Task: estimate the r²SCAN+D3(BJ) result for neutral Sn_i in TiSnTaS6 in Cm (27-site supercell).
Answer: N(E) within ~0.4 eV of EF 0.403 states/eV per atom

Task: estimate the r²SCAN+D3(BJ)-ATM result for neutral V_Ag (next to 6 Ag and 6 Cu) in Ag7Cu2 in R-3 (36-site supercell) (remark: doubtful).
Answer: N(E) within ~0.4 eV of EF 0.245 states/eV per atom

Q: What does HSE give for Cu_Si in Co2HfSi2 in I4/mmm (1 in every 10 substituted)?
A: The N(E) within ~0.4 eV of EF is 0.301 states/eV per atom.

Task: estimate the HSE result for cubic perovskite BaMoO3 in Pm-3m.
Answer: N(E) within ~0.4 eV of EF 0.302 states/eV per atom

Task: estimate the r²SCAN result for Hf3Mo2Pd in Cmmm.
Answer: N(E) within ~0.4 eV of EF 0.949 states/eV per atom

Q: What does r²SCAN+rVV10 give for MgSc5Se6 in C2/m?
A: The N(E) within ~0.4 eV of EF is 0.532 states/eV per atom.

Task: estimate the r²SCAN+rVV10 result for La2Cu2O5 in Pbam.
Answer: N(E) within ~0.4 eV of EF 0.242 states/eV per atom

Task: estimate the rSCAN result for TaW2S5Se in Cm.
Answer: N(E) within ~0.4 eV of EF 0.353 states/eV per atom

Q: What does r²SCAN+SOC give for Ru_Ti in L12 TiAl3 (with 25% ruthenium)?
A: The N(E) within ~0.4 eV of EF is 0.486 states/eV per atom.

Task: estimate the HSE result for a neutral In-on-Co antisite (9-fold site) in La3Co2In4 in P3 (27-atom cell).
Answer: N(E) within ~0.4 eV of EF 0.530 states/eV per atom

Task: estimate the r²SCAN+SOC result for a neutral Ca vacancy in CaLaRh4In2 in P-6m2 (32-atom cell).
Answer: N(E) within ~0.4 eV of EF 0.725 states/eV per atom

Task: estimate the DFT-LDA result for CrN in I4/mmm.
Answer: N(E) within ~0.4 eV of EF 0.824 states/eV per atom and largest on-site spin moment 2.455 Bohr magnetons
When CrN (orthorhombic, Pnma) is measured, the ordered moment is 2.4 μB (for Cr).

Q: What does rSCAN give for Ba substituting for Sr in Sr2MgAg in Fm-3m (1 in 16)?
A: The N(E) within ~0.4 eV of EF is 0.796 states/eV per atom.

Task: estimate the MS-PBEl result for Ta_Mo in NbMoSi2C4 in P3m1 (1 in every 4 substituted).
Answer: N(E) within ~0.4 eV of EF 0.385 states/eV per atom

Q: What does r²SCAN+rVV10 give for TiRu2Ni2Al3 in Amm2?
A: The N(E) within ~0.4 eV of EF is 0.432 states/eV per atom.

Task: estimate the r²SCAN result for a neutral Ti vacancy (site 2 of 3) in MgTi5 in P-6m2 (24-atom cell).
Answer: N(E) within ~0.4 eV of EF 1.127 states/eV per atom